Compound  Symmetry  Case  Theory  Remark  Result
In8Te3Se3S2  Pm  -  LAK  -  calculated Eg^dir 1.000 eV
In5ScN6  P31m  -  PET-OMat-S+D3(BJ) (machine-learned potential)  without LO-TO splitting  highest-frequency Γ mode without LO–TO splitting 583 cm^-1
AgInSSe  Cc  -  mBJ  -  calculated Eg^dir 1.181 eV
La2YLuO6  Pm  (100) biaxial strain, ε∥ = +1.6%, ε⊥ = 0  PBE  doubtful  harmonic mean of the directional hole effective masses 5.705 m_e